Calculated properties

Calculations on AuBe5-type ZrNi5 (F-43m) with PBE yield a calculated band gap Eg of 0.00 eV. Experiment gives ZrNi5 (F-43m) a band gap of 0 eV (AuBe5 type, a metal, no gap).

Calculations on rhombohedral BaTiO3 (R3m) with r2SCAN yield an energy released on reacting with solid Si of 0.38 eV per Si atom and a first-stage gravimetric Si uptake capacity of 18.1 %.

With r2SCAN+D3, we obtain for OsOBr (Pmmn) a calculated band gap Eg of 0.00 eV.

Calculations on NaRuO3 (Pnma) with r2SCAN yield a crystal density of 5.38 g cm⁻³ and a crystal binding energy relative to isolated atoms of 4.56 eV/atom.

Calculations on zirconium pentatelluride (Cmcm) with PBE yield a V/N of 37.3 Å³ per atom.

With r2SCAN, we obtain for RuRh6B3 (P63mc) a formation energy of -0.24 eV/atom.

Calculations on CuInGeS4 (I-4) with derived from the RPA on formation and cohesion (on PBEsol's orbitals) yield a random-phase approximation (RPA) formation energy E_f normalized per S atom of -0.93 eV.

With r2SCAN, we obtain for LiAg2F4 (I4/mcm) a calculated minimum direct band gap of 0.82 eV.